{"compound": "rhombohedral CaB2SiO6", "space_group": "R-3", "method": "HSE", "unit cell dimension a [Å]": 4.610, "cell length c [Å]": 15.39, "mass per unit volume [g/cm^3]": 3.268, "nearest-neighbor distance averaged over all atoms [Å]": 1.514}
{"compound": "rhombohedral gallia (Ga2O3)", "space_group": "R3m", "expt.": "Ga2O3 (alpha, R-3c): density = 6.44 g/cm³", "method": "r²SCAN", "unit cell dimension a [Å]": 3.140, "cell length c [Å]": 17.89, "mass per unit volume [g/cm^3]": 6.109, "nearest-neighbor distance averaged over all atoms [Å]": 1.941}
{"compound": "tetragonal CrV7", "space_group": "I4/mmm", "system": "(001) in-plane biaxial strain of +1.5%", "method": "r²SCAN", "unit cell dimension a [Å]": 4.244, "cell length c [Å]": 11.69, "mass per unit volume [g/cm^3]": 6.445, "nearest-neighbor distance averaged over all atoms [Å]": 2.566, "shortest Cr–neighbor distance in the first coordination shell [Å]": 2.559, "maximum first-shell bond length around chromium [Å]": 2.559}
{"compound": "Al2S2ClBr", "space_group": "Cm", "system": "+1.2% biaxial strain in the (010) plane", "method": "HSE06+D3", "unit cell dimension a [Å]": 14.30, "unit-cell edge length b [Å]": 3.667, "cell length c [Å]": 6.817, "mass per unit volume [g/cm^3]": 2.372, "nearest-neighbor distance averaged over all atoms [Å]": 2.206, "shortest Br–neighbor distance in the first coordination shell [Å]": 2.242}
{"compound": "wurtzite beryllia", "system": "external pressure of 4 GPa", "expt.": "BeO (P63mc) at ambient pressure: density = 3 g/cm³ (fiber); BeO (hexagonal, P63mc) at ambient pressure: a = 2.7, c = 4.39 Å", "method": "r²SCAN", "unit cell dimension a [Å]": 2.679, "cell length c [Å]": 4.350, "mass per unit volume [g/cm^3]": 3.073, "nearest-neighbor distance averaged over all atoms [Å]": 1.635, "shortest O–neighbor distance in the first coordination shell [Å]": 1.635, "maximum first-shell bond length around oxygen [Å]": 1.644}
{"compound": "La2NiZn", "space_group": "Amm2", "method": "GGA-PBEsol", "unit cell dimension a [Å]": 4.459, "unit-cell edge length b [Å]": 3.896, "cell length c [Å]": 11.09, "mass per unit volume [g/cm^3]": 6.930, "nearest-neighbor distance averaged over all atoms [Å]": 2.754, "shortest Ni–neighbor distance in the first coordination shell [Å]": 2.578}
{"compound": "monoclinic Ni2Ge3O8", "space_group": "C2/m", "method": "HSE", "unit cell dimension a [Å]": 9.636, "unit-cell edge length b [Å]": 5.693, "cell length c [Å]": 4.887, "mass per unit volume [g/cm^3]": 5.796, "nearest-neighbor distance averaged over all atoms [Å]": 1.883, "conventional-cell β [degrees]": 98.03}
{"compound": "rhombohedral SnGa2MgO6", "space_group": "R3", "method": "r²SCAN", "unit cell dimension a [Å]": 5.119, "cell length c [Å]": 13.75, "mass per unit volume [g/cm^3]": 6.041, "nearest-neighbor distance averaged over all atoms [Å]": 1.947}